Calculated properties

When the gas-phase dissociation HfCp(OMe)⁺ → Hf(OMe) + Cp⁺ is calculated with ωB97M-V//ωB97X-D3(BJ) (remark: not checked against measurements), the dissociation energy at 0 K is 6.66 eV.